DFT results

| crystal | symmetry | functional | calculated excess of the least direct gap over the band gap by DD-RSH-CAM [eV] |
|---|---|---|---|
| Pb2Cs2ClF5 | Imm2, #44 | DD-RSH-CAM with spin-orbit coupling | 0.03 |